First-principles data

Q: What does DFT-r2SCAN give for InCu₂ (Fd3̄m)?
A: The lattice parameter along the a axis is 7.056 Å, the crystal density is 9.148 g/cm³ and the average nearest-neighbour interatomic distance is 2.638 Å.

Task: estimate the PET-OMAD-S (machine-learned potential) result for MoW₂Si₆ (Fmmm).
Answer: frequency of the lowest Γ-point optical mode (negative values denote imaginary frequencies) 140.6 1/cm